Ag3Cu3N2 (P-4m2) was studied in PET-OMat-S (machine-learned potential), where its Hill shear modulus equals 23.30 GPa, its E_VRH equals 64.25 GPa, its stiffness matrix element C11 equals 185.6 GPa, its stiffness matrix element C12 equals 43.08 GPa, its stiffness matrix element C13 equals 43.32 GPa and its stiffness matrix element C33 equals 164.7 GPa. trigonal AuCuSn2 (P-3m1) was studied in MS2, where its DOS within ~0.4 eV of E_F equals 0.322 states/eV per atom. fcc CoH was studied in PBE, where its net spin moment equals 0.59 μB per atom. InBPSb (P3m1) was studied in PBE, where its volume per atom equals 22.3 Å3/atom.